Calculated properties

According to LAK on r2SCAN geometries, an In atom (bonded to 6 O; 3.83 Å from the defect) at interstitial H (charge -1; as H on metal; nearest metals Zn at 1.7 Å, Ga at 1.9 Å, In at 3.0 Å, In at 3.3 Å and Zn at 3.4 Å) in amorphous InGaZnO$_{4}$ (remark: such values missed their lab check, which had only other elements; a learned potential made the glass; usually not the lowest form at this charge) has a C_Q(¹¹⁵In) of 153 MHz.
At the LAK on r2SCAN geometries level, an In atom (bonded to 5 O; 3.33 Å from the defect) at interstitial H (charge -1; as H on metal; nearest metals In at 1.8 Å, In at 1.9 Å, In at 3.2 Å, In at 3.3 Å and In at 3.4 Å) in amorphous In$_{2}$O$_{3}$ (remark: such values missed their lab check, which had only other elements; a learned potential made the glass; usually not the lowest form at this charge; includes a lasting rearrangement of the glass; the sign means little, as η is near 1) shows a C_Q(¹¹⁵In) of 88 MHz.